DFT results

Experiment gives Ni3Si (Pm-3m) a formation enthalpy of -149 kJ/mol (298 K). Ni3Si in Pm-3m was studied in r²SCAN, where its heat of formation equals -0.43 eV/atom.

Within r²SCAN, Ta4N5 in I4/m is found to have a heat of formation of -1.24 eV/atom.